Computed values

Task: estimate the DFT-LDA result for a cadmium atom occupying a gold lattice site in Zr2AuAg (space group I4/mmm) (substituted fraction x = 1/8) (remark: doubtful: it includes the strain energy of another functional's geometry).
Answer: ΔE_sub 0.8 eV

Task: estimate the r2SCAN+D3(BJ) result for a phosphorus atom occupying a carbon lattice site in Si4CGe3 (space group I-42m) (substituted fraction x = 1/8) (remark: doubtful: it includes the strain energy of another functional's geometry).
Answer: ΔE_sub -0.4 eV

Q: What does HSE06+D3(BJ) give for a scandium atom occupying a tantalum lattice site (next to 3 S and 3 Se) in Hf2Ta2SSe7 (space group P3m1) (substituted fraction x = 1/6) (remark: doubtful: it includes the strain energy of another functional's geometry)?
A: The ΔE_sub is -2.8 eV.

Q: What does HSE06 hybrid DFT give for Mg substituting for Si in Bi4Si3O12 (space group I-43d) (1 in 6) (remark: doubtful: it includes the strain energy of another functional's geometry)?
A: The ΔE_sub is 6.9 eV.

Q: What does HSE06 hybrid DFT give for a hafnium atom occupying a zirconium lattice site (site 2 of 2) in Zr3V2C5 (space group R-3m) (substituted fraction x = 1/12) (remark: doubtful: the cells may differ in a second way, such as a distortion that only some of them made, so their differences needn't come from the stated change)?
A: The ΔE_sub is -0.4 eV.

Task: estimate the MACE-MPA-0 (machine-learned potential) result for a silicon atom occupying a vanadium lattice site in A15 V3Ge (substituted fraction x = 1/24).
Answer: ΔE_sub 0.3 eV

Task: estimate the optPBE-vdW result for a barium atom occupying a magnesium lattice site (12-fold site) in anticotunnite Mg2Si (substituted fraction x = 1/16).
Answer: ΔE_sub 0.7 eV

Task: estimate the DFT (PBEsol) result for a germanium atom occupying a copper lattice site in 3R-LaCuO2 (substituted fraction x = 1/8).
Answer: ΔE_sub 0.3 eV

Q: What does PET-OMAD-S (machine-learned potential) give for a tin atom occupying a gallium lattice site in InGa2Al2P5 (space group I-4m2) (substituted fraction x = 1/6)?
A: The ΔE_sub is 0.8 eV.

Q: What does DFT (PBEsol) give for an indium atom occupying an aluminum lattice site (site 1 of 3) in Pd4NiAl5 (space group P4/mmm) (substituted fraction x = 1/20)?
A: The ΔE_sub is 1.0 eV.

Task: estimate the OFR2 result for Se substituting for Sn in chalcopyrite ZnSnP2 (space group I-42d) (1 in 10) (remark: doubtful: it includes the strain energy of another functional's geometry).
Answer: ΔE_sub 2.3 eV

Q: What does r2SCAN meta-GGA give for P substituting for Ge in alpha-quartz GeO2 (space group P3121) (1 in 9) (remark: doubtful)?
A: The ΔE_sub is 0.3 eV.

Q: What does r2SCAN+SOC give for As substituting for Ge in BaIrGe (space group P4/nmm) (1 in 16) (remark: doubtful: it includes the strain energy of another functional's geometry)?
A: The ΔE_sub is -0.4 eV.

Task: estimate the MACE-MPA-0 (machine-learned potential) result for a hydrogen atom occupying an oxygen lattice site (site 1 of 3) in Sr2Zr3O8 (space group C2/m) (substituted fraction x = 1/16).
Answer: ΔE_sub 4.7 eV

Q: What does DFT (PBEsol) give for Ge substituting for Ga (5-fold site) in Ca2CuGa3Al4 (space group C222) (1 in 9)?
A: The ΔE_sub is 0.1 eV.

Task: estimate the r2SCAN meta-GGA result for a gallium atom occupying a zinc lattice site in VIr2Zn (space group P4/mmm) (substituted fraction x = 1/8).
Answer: ΔE_sub -0.5 eV